Computed values

LiH3S2 [C2/m]
functional: HSE06+D3
electron effective mass: 0.51 m_0

SrSn5Te6 [C2/m]
functional: HSE06
electron effective mass: 0.14 m_0

In2AlAs3 [C2221]
functional: WC
electron effective mass: 0.03 m_0

rhombohedral LaO<sub>12</sub>SbY<sub>6</sub> [R-3]
functional: r2SCAN
electron effective mass: 1.35 m_0

monoclinic Cl<sub>4</sub>HNa<sub>5</sub> [C2/m]
functional: PBEsol
electron effective mass: 0.67 m_0

monoclinic ordered Hf<sub>0.75</sub>Zr<sub>0.25</sub>S<sub>0.5</sub>Se<sub>1.5</sub> [Pm], 2D form, 1L
functional: HISS
remark: doubtful
electron effective mass: 0.39 m_0

triclinic BaCuO<sub>4</sub> [P-1]
functional: PBEsol+U
remark: doubtful
electron effective mass: 2.80 m_0

tetragonal CdNa<sub>2</sub>S<sub>4</sub>Si [I-42m]
functional: HSEsol
electron effective mass: 0.29 m_0

MgCd3ZnS3Se2 [Cm]
functional: r2SCAN
electron effective mass: 0.17 m_0

tetragonal BaS<sub>2</sub>Zn [P4<sub>2</sub>/m]
functional: PBEsol
electron effective mass: 0.37 m_0

cubic ordered Mg<sub>0.25</sub>Cd<sub>0.75</sub>Se [P-43m]
functional: r2SCAN+D3(BJ)-ATM
electron effective mass: 0.14 m_0

MnAlSi [Pnma]
functional: r2SCAN
remark: doubtful
electron effective mass: 1.04 m_0